Simulation summary

compound & case & functional & remark & result \\
\hline
hydroxylated monoclinic HfO2(001), with 7.6 bridging OH per nm², then modified (OH replaced by Cl: 0.9 per nm²) & recoil ejection of HfCl from the surface, E_kick = 18.21 eV away from the surface along its normal, on HfCl as a whole incl. bridging ligands, single run, 5 Hf-O and 1 Cl-Hf anchoring bonds, Hf 1.80 Å below the topmost atom, 1.06 nm² cell, 0 K & r2SCAN molecular dynamics & may be off, as the trajectory didn't conserve energy well & gain in potential energy (at 13.3 fs) 1.78 eV; gain in potential energy (at 26.8 fs) 3.67 eV; gain in potential energy (at 41.8 fs) 5.48 eV; gain in potential energy (at 59.8 fs) 8.18 eV; gain in potential energy (at 80.8 fs) 10.67 eV; gain in potential energy (at 107.8 fs) 12.15 eV \\
one-layer-thick 2D WSe2 & one impact of a neutral 5 eV H atom, 0° (normal) incidence, 0.51 Å from Se at the surface top and 1.48 Å from W 1.7 Å below the top, 0 K, depth below the topmost host atom, negative for positions above it & r2SCAN molecular dynamics & one trajectory, not a mean & gain in potential energy (at 0.3 fs) -0.04 eV; gain in potential energy (at 2.3 fs) -0.07 eV; gain in potential energy (at 4.3 fs) -0.06 eV; gain in potential energy (at 6.4 fs) 0.59 eV; gain in potential energy (at 7.8 fs) 3.63 eV; gain in potential energy (at 9.3 fs) 0.91 eV \\
α-phase Al2O3(0001), bare & recoil ejection of Al from the surface, one run with a 24.06 eV kick on the outermost Al, 3-fold Al-O bonded to the surface, 50° from the outward normal at a random open azimuth, 1.37 nm² surface cell at 0 K & r2SCAN molecular dynamics & - & gain in potential energy (at 57.26 fs) 15.11 eV; gain in potential energy (at 70.93 fs) 15.18 eV \\
β-Si3N4(0001) (6.0 NH2, 6.0 NH per nm²) after NH2 → F exchange at 4.0 per nm² & one impact of a neutral 50 eV Ar atom, normal impact, in-plane distance from the aim point 1.43 Å for F (depth 0.2 Å) and 1.64 Å for H (depth 0.8 Å), sample at 0 K, depths referenced to the topmost host atom, negative outward & r2SCAN molecular dynamics & one trajectory, not a mean & gain in potential energy (at 0.8 fs) -0.03 eV; gain in potential energy (at 5 fs) 0.09 eV; gain in potential energy (at 9.2 fs) 1.12 eV; gain in potential energy (at 13.4 fs) 5.09 eV; gain in potential energy (at 17.8 fs) 10.72 eV; gain in potential energy (at 23.7 fs) 20.59 eV \\
Si(111):H (1 H per top Si) + 2.6 HCl/nm² & recoil ejection of Si from the surface, kick along the outward normal to the Si atom and not to its ligands, which has 1 Si-Si and 3 Si-Cl bonds to the surface or its ligands and lies 0.82 Å below the highest atom, 1.15 nm² cell at 0 K, one trajectory after a recoil of 4.707 eV & r2SCAN molecular dynamics & - & gain in potential energy (at 49.21 fs) 3.75 eV \\
initially clean Ge(100)-p(2×2) (asymmetric dimers) with 6.3 Br/nm² added & recoil ejection of GeBr from the surface, individual trajectory after a 7.012 eV surface-normal kick toward the vacuum on GeBr as a whole, linked to the slab by 3 Ge–Ge bonds, its Ge located 2.18 Å below the uppermost atom, 1.28 nm² cell at 0 K & r2SCAN molecular dynamics & - & gain in potential energy (at 17.18 fs) 0.71 eV; gain in potential energy (at 39.28 fs) 2.25 eV; gain in potential energy (at 60.11 fs) 3.16 eV; gain in potential energy (at 88.26 fs) 3.75 eV; gain in potential energy (at 118.31 fs) 4.18 eV; gain in potential energy (at 154.31 fs) 4.44 eV \\
initially bare Cu(111), then modified (added H: 27.3 per nm²) & recoil ejection of H from the surface, kick along the outward normal to the H atom, which has 3 H-Cu bonds to the surface and is outermost, 0.66 nm² cell at 0 K, one trajectory after a recoil of 2.684 eV & r2SCAN molecular dynamics & may be off, as the trajectory didn't conserve energy well & gain in potential energy (at 2.45 fs) 0.54 eV; gain in potential energy (at 5.42 fs) 1.53 eV; gain in potential energy (at 9.63 fs) 2.08 eV; gain in potential energy (at 15.15 fs) 2.24 eV; gain in potential energy (at 21.57 fs) 2.38 eV \\
initially clean Al(111) with 10.9 F atoms added per nm² & recoil ejection of F from the surface, 8.906 eV primary knock-on atom F in the topmost position, 1 F–Al bond to the slab, directed along the normal toward vacuum, 0.83 nm² cell, 0 K, one simulation & r2SCAN molecular dynamics & - & gain in potential energy (at 5.88 fs) 1.78 eV; gain in potential energy (at 12.74 fs) 3.77 eV; gain in potential energy (at 19.54 fs) 5.04 eV; gain in potential energy (at 29.22 fs) 6.04 eV; gain in potential energy (at 40.29 fs) 6.53 eV; gain in potential energy (at 50.22 fs) 6.59 eV \\
initially clean Mo(110) with 10.7 H atoms added per nm² & recoil ejection of Mo from the surface, single MD trajectory, 8.651 eV outward normal recoil of Mo (10 Mo-Mo, 3 Mo-H surface bonds, depth 1.06 Å below the top atom), cell area 0.84 nm², 0 K & r2SCAN molecular dynamics & - & gain in potential energy (at 134.95 fs) 7.44 eV; gain in potential energy (at 176.72 fs) 7.65 eV; gain in potential energy (at 229.45 fs) 7.74 eV \\
α-cristobalite SiO2(101) with 4.9 single silanols per nm², then modified (added HCl: 0.6 per nm²) & recoil ejection of SiCl from the surface, kick along the outward normal to the group SiCl as a whole, which has 3 Si-O bonds to the surface and whose Si lies 3.51 Å below the highest atom, 1.63 nm² cell at 0 K, one trajectory after a recoil of 41.5 eV & r2SCAN molecular dynamics & - & gain in potential energy (at 4.82 fs) 2.78 eV; gain in potential energy (at 9.72 fs) 7.47 eV; gain in potential energy (at 14.73 fs) 11.19 eV; gain in potential energy (at 20.75 fs) 13.54 eV; gain in potential energy (at 26.05 fs) 14.90 eV; gain in potential energy (at 32.43 fs) 16.37 eV \\
bare In0.5Ga0.5As(110) & recoil ejection of Ga from the surface, kick along the outward normal to the Ga atom, which has 3 Ga-As bonds to the surface and lies 0.84 Å below the highest atom, 1.46 nm² cell at 0 K, one trajectory after a recoil of 6.373 eV & r2SCAN molecular dynamics & - & gain in potential energy (at 13.94 fs) 0.71 eV; gain in potential energy (at 25.76 fs) 1.64 eV; gain in potential energy (at 41.8 fs) 2.58 eV; gain in potential energy (at 59.58 fs) 2.89 eV; gain in potential energy (at 75.15 fs) 3.23 eV; gain in potential energy (at 95.26 fs) 3.75 eV \\
(100) face of TiN with no adsorbed species & one impact of a neutral 25 eV Kr atom, impinging along the normal, 0.1 Å from the highest Ti atom, its line 0.10 Å from an Ti 0.2 Å down and 0.10 Å from an N 2.2 Å down, 0 K slab, depth counted downward from the host's highest atom, negative above it & r2SCAN molecular dynamics & one trajectory, not a mean & gain in potential energy (at 1.3 fs) -0.04 eV; gain in potential energy (at 9.8 fs) -0.07 eV; gain in potential energy (at 18.4 fs) -0.04 eV; gain in potential energy (at 27 fs) 0.70 eV; gain in potential energy (at 36.1 fs) 7.37 eV; gain in potential energy (at 40.5 fs) 11.93 eV \\
fluorinated MgO(111), with 13.1 bridging F per nm² & recoil ejection of Mg from the surface, surface-normal outward recoil, E_r = 16.58 eV, Mg with 3 Mg-O / 3 Mg-F bonds to the surface, 0.96 Å below the topmost atom, lateral cell 0.91 nm², 0 K, one trajectory & r2SCAN molecular dynamics & - & gain in potential energy (at 4.75 fs) 1.12 eV; gain in potential energy (at 9.74 fs) 2.25 eV; gain in potential energy (at 14.03 fs) 2.40 eV; gain in potential energy (at 19.34 fs) 3.42 eV; gain in potential energy (at 24.07 fs) 5.11 eV; gain in potential energy (at 30.46 fs) 7.65 eV \\
amorphous InGaZnO4 slab, bare before O was replaced by 2 Br at 0.9 per nm² & recoil ejection of ZnBr from the surface, collective outward surface-normal recoil of 12.58 eV on ZnBr with its co-shared ligands, 2 Zn-O, 1 Zn-Br and 1 Br-Zn substrate bonds, Zn 1.53 Å below the highest atom, 1.16 nm² cell, 0 K, one trajectory & r2SCAN molecular dynamics & a learned potential made the glass & gain in potential energy (at 106.15 fs) 5.46 eV; gain in potential energy (at 130.15 fs) 6.54 eV; gain in potential energy (at 157.14 fs) 7.53 eV; gain in potential energy (at 187.14 fs) 7.69 eV \\